Simulation summary

ZrNiZn3 (P-1) by r2SCAN+rVV10 → density of states within about 0.4 eV of the Fermi energy 0.522 states/eV per atom
Y2RuPt3Ga4 (P-4m2), neutral Ga vacancy (site 1 of 3), 30-atom cell by PBEsol+DMFT → largest screened d-shell local moment in the paramagnetic phase 0.061 Bohr magnetons, max. instantaneous d moment 1.470 Bohr magnetons
SnZn$_{8}$Cu$_{4}$ (#12), neutral Va$_{Zn}$ (14-fold site), 26-atom cell, from the pure elements by BEEF-vdW (remark: doubtful: it includes the strain energy of another functional's geometry) → formation energy 0.4 eV
GaCuLa (#157), neutral Va$_{Ga}$, 27-atom cell, from the pure elements by N12 (remark: doubtful: it includes the strain energy of another functional's geometry) → formation energy 2.4 eV